## non-polar Pbcn phase of HfO2 with 6.25% of the cations replaced by Yb and 1.56% of the O sites vacant for charge compensation, stress-free, Hf30Yb2O63 SQS supercell, one configuration
r²SCAN+rVV10 results
CN_eff(Yb): 5.4
mean bond length of ytterbium atoms: 2.200 Å
CN_eff(Hf): 5.8
mean bond length of hafnium atoms: 2.080 Å
CN_eff(O): 2.9
mean bond length of oxygen atoms: 2.085 Å